DFT results

SnSi2GeO8 (C2)
functional: PW91
directional harmonic mean hole mass ⟨1/mh*⟩⁻¹: 3.158 mₑ
enthalpy of mixing ΔH_mix from the C2 end members SnSi3O8 and SnGe3O8: 12.29 meV atom⁻¹